Simulation summary

DFT (r2SCAN) predicts that FeCr3 [Pm-3n, no. 223] has a net spin moment of 0.5 μB/atom.
r²SCAN+U gives Cu3Bi4BaO12 [Im-3, no. 204] a net spin moment of 0.0 μB/atom.
DFT (r2SCAN) gives Mn2Ba2P2N [C2/m, no. 12] a net spin moment of 0.0 μB/atom.
r²SCAN+U predicts that Ca2Fe2O5 [Pbam] has a net spin moment of 0.0 μB/atom.
DFT (r2SCAN) predicts that Be2CeLiH8 [P-3, no. 147] has a net spin moment of 0.1 μB/atom.
r²SCAN+U gives FeAg2GdO4 [P-3m1, no. 164] a net spin moment of 0.0 μB/atom.
DFT (r2SCAN) gives Ir3RhFe3 [P63/m, no. 176] a net spin moment of 0.0 μB/atom.
DFT (r2SCAN) gives CoNi3P2 [Ibam] a net spin moment of 0.0 μB/atom.
DFT (r2SCAN) gives Y7Ca [Fm-3m, no. 225] a net spin moment of 0.0 μB/atom.
DFT (r2SCAN) gives Zn6La5Ba [Cmmm, no. 65] a net spin moment of 0.0 μB/atom.
DFT (r2SCAN) gives FeScP [P-62m, no. 189] a net spin moment of 0.2 μB/atom.
DFT (r2SCAN) predicts that Hf2TiPt [P4/mmm] has a net spin moment of 0.0 μB/atom.